According to HSE06 on r²SCAN geometries, an In atom (bonded to 5 O at 2.08 to 2.16 Å) in amorphous In-Ga-Zn-O (In:Ga:Zn = 1:3:2) (quenched, defect-free, sample ID 7) (remark: such values missed their lab check, which had only other elements; a learned potential made the glass) has a C_Q(¹¹⁵In) of 274 MHz.
According to r²SCAN with HSE06 band edges + a polaron self-interaction correction, interstitial Ni in tetragonal BaTiO3 (P4mm) (remark: the perfect host is probably unstable at 0 K; a lower state may be missing; less sure for a partly filled d or f shell; the host's gap is unsure) has a (2+/1+) level relative to the valence band maximum of 2.71 eV and a (2+/1+) level's depth below the conduction band minimum of 0.60 eV.
According to r²SCAN+rVV10, an inhibitor layer of butanethiol (bound by BuSH → C4H9S* + ½ H2) on clean cobalt (0001) surface (in-plane cell area 1.47 nm²) (remark: this method missed its lab check on layers' densities and losses) has a coverage at saturation, defined by site exhaustion or by further molecules gaining over 1.5 eV less than the first of 6.1 molecules per nm².
According to r²SCAN, boron at the coincidence interface joining Ru(0001) to bcc Ta(110) (A = 0.76 nm² per solute, coincidence lattice of 6:5 surface meshes, azimuthal rotation 19.5°, Ta strained by 0.2% and -1.8%) (remark: this method missed its lab check; an idealized interface, with no sites tried inside the Ta; the conductor would break within itself first) has a solute-induced change in the work of separation per solute atom in the Rice-Wang model, solute on the Ta side after fracture (negative = embrittling) of -0.04 eV and a ΔW_sep (solute on the Ta fracture surface) of -0.01 J/m2.
According to r²SCAN + Landauer transport, the (31-43) twin boundary in hcp Ti (remark: this method missed its lab check; may depend on the cell's size; its magnetic state is unsure) has a specific resistance of 3.22 fΩ m², a 1 − T̄ (T̄ = mean electron transmission probability) of 66.3 % and a Landauer conductance divided by cross-sectional area of 0.2062 ×10¹⁵ S/m².
According to TASK on r²SCAN+rVV10 geometries, chlorine-doped 2H-WS2 (P63/mmc) at a doping concentration of 2.3×10²¹ cm⁻³ (6.25% of S sites) (neutral dopants periodically arranged in the layered bulk, cell fixed to the undoped r2SCAN+rVV10 one, spin-orbit interaction omitted) (remark: not checked against measurements; its carriers are neither clearly free nor bound) has a shift of the valence band maximum on doping, referenced to the host atomic cores of -0.071 eV, a band-unfolding weight of the VBM state of 98 % and a VBM weight on Cl of 0.5 %.
According to PBEsol, randomly placed B atoms on Si sites in NiSi2 (Fm-3m) (12.1 per 100 lattice sites, or 18% of the Si sites) has a crystal density of 4.99 g cm⁻³ and a relative volume difference from the pristine crystal with the same number of sites (uncertain by 0.5 percentage points or more) of -7.7 %.
According to r²SCAN+rVV10, Pd/GaS monolayer with one upper-face S monovacancy (one Pd atom, no substrate) (at the first-order saddle point of the penetration path) has a height above the mid-plane of the sheet of -1.18 Å, a net Bader charge of Pd of -0.14 e, a site-projected moment of Pd (Hirshfeld scheme) of 0.00 μ_B, a total spin magnetic moment of 0 μ_B, a nearest-neighbor Pd–Ga distance of 2.34 Å and a nearest-neighbor Pd–S distance of 2.45 Å.
At the PBEsol ΔSCF on r²SCAN+rVV10 geometries level, a Cl atom (in Cl2Ta; bonded to Ta) of the adsorbed product of the step O-H* + (O)2TaCl3* → (O)3TaCl2* + HCl (earlier: TaCl5 binds at O-H and loses Cl as HCl, then the grafted group loses Cl as HCl to another O-H) on SiO2 (amorphous, 4.1 surface OH per nm²) (adsorption density 0.69 nm⁻²) (remark: not checked against measurements; one small patch, and a learned potential made the glass; the surface is metastable, as it has a lower form; the product may have lower forms) shows a Cl 2p3/2 binding energy shift relative to the average over inequivalent Cl atoms bonded to Ta in gas-phase TaCl5 of -0.25 eV.
At the r²SCAN on HSE06 geometries level, B in an interstitial position in zinc-blende SiGe (an ordered alloy, charge 0, spin 1/2, about Cs symmetry, nucleus: Si with 4 Ge at 2.37 to 2.40 Å, 5.5 Å from the atom with the most spin, mean of 2 alike) (remark: this charge is never the stable one) shows a site spin magnetisation (Voronoi-cell integration) of 0.015 electrons.
According to r²SCAN+rVV10, Gd–Sc co-doped polar o-phase Hf0.5Zr0.5O2 (Pca2_1) with Gd on 3.12% and Sc on 3.12% of cation sites, compensated by vacancies on 1.56% of O sites (zero external stress, single Hf15Zr15GdScO63 SQS cell, lowest-lying free (unconstrained) switching path found, 32-f.u. cell) (remark: 4f levels left out) has a transition-state volume per cation of 33.65 Å^3 and a computed energy band gap (at the transition state) of 4.27 eV.
At the ωB97X-D3(BJ) level, gaseous Ni(CH3C(O)CHC(CH2)O)(acac) (acac: acetylacetonate) (remark: a ground state's spin is unsure) shows an electric dipole moment of 1.26 D.
According to harmonic transition-state theory on RPBE//rev-vdW-DF2, the reaction Ru(Me-amd)* + O* → Ru* + CH3NC(CH3)(O)NCH3* on Ru(10-11) (Me-amd: N,N'-dimethylacetamidinate) has a log10 of the forward rate constant in s⁻¹ at 200 °C, per site at unit coverages of -11.2, a log10 of the forward rate constant in s⁻¹ at 300 °C, per site at unit coverages of -6.9, a log10 of the forward rate constant in s⁻¹ at 400 °C, per site at unit coverages of -3.9 and a log10 of the reverse rate constant in s⁻¹ at 300 °C, per site at unit coverages of 0.6.
At the transition-state theory on rev-vdW-DF2//r²SCAN+rVV10 level, the reaction HfI4 → HfI3* + I* on amorphous WO3 with 4.1 OH/nm² (model of the native oxide on W) (1.46 nm² slab cell, gas phase at 10 Pa) (remark: this method missed its lab check on sticking probabilities; from a constrained structure, not a true saddle; one patch of a glass that a learned potential made; with estimated vibrations) shows a log10 k_fwd (k_fwd in s⁻¹, adsorbed reactant) at 250 °C of 10.7.
At the HISS level, Si-site Re in β-trisilicon tetranitride (N↑ − N↓ equivalent to 0 μB at q = -1 and 1 μB at q = -2, higher-lying local minimum at q = -2) (remark: one charge is never the lowest (negative U); such values missed their lab check) shows a FWHM at 0 K of the luminescence from hole capture by a centre of charge -2 of 0.52 eV.
At the detailed balance with unit sticking on rev-vdW-DF2 level, HF adsorbed on Rh(211) (remark: this method missed its lab check on binding energies) shows a common logarithm of the desorption rate coefficient k_des in s⁻¹ at 200 °C of 10.8, a common logarithm of the desorption rate coefficient k_des in s⁻¹ at 300 °C of 11.3 and a common logarithm of the desorption rate coefficient k_des in s⁻¹ at 400 °C of 11.6.